Computed values

Within hybrid DFT (HSE06), a scandium-on-calcium substitution in Ca$_2$WO$_5$ [C2] (1 in every 8 substituted) is found to have a calculated energy gap between occupied and unoccupied states of 0.000 eV.
Within PET-OMAD-S (machine-learned potential), germanium-III is found to have a B$_0$ of 55 GPa. Measurements on it find a bulk modulus of 76 GPa (Ge-III, st12, pressure derivative fixed at 5, compression).
LaNiRuGe$_2$(100) surface [I-4m2] (t$_{film}$ = 8.1 Å) was studied in r²SCAN+rVV10 (remark: doubtful: the cells may differ in a second way, such as a distortion that only some of them made, so their differences needn't come from the stated change), where its surface energy γ equals 1.65 J/m^2.
Within r²SCAN+D3(BJ), Hf$_5$Zr$_2$C$_3$N$_4$ [Cm] is found to have a density of states N(E) averaged over approximately E$_F$ ± 0.4 eV of 0.231 states/eV per atom.
Within GLLB-SC, HPbOI [C2/m] is found to have a calculated E$_g$ of 3.90 eV.
Within HSE06+D3, a sheet of Hf2ZrTiSe8 [P2/m] (1 layer) is found to have an electron affinity (EA) of 5.05 eV.
Tantalum on a lattice site in hcp iron (1 in every 36 substituted) was studied in r²SCAN+rVV10, where its density of states N(E) averaged over approximately E$_F$ ± 0.4 eV equals 0.980 states/eV per atom, its spin polarization around the Fermi energy equals -68.35 %, its total magnetization of the cell equals 94.79 μ_B and its largest atomic spin magnetic moment equals 2.906 μ_B.
Within r²SCAN+rVV10, a hafnium-on-vanadium substitution in tetragonal scheelite BVO (1 in every 4 substituted) (remark: doubtful: it includes the strain energy of another functional's geometry) is found to have a substitutional energy of -0.92 eV.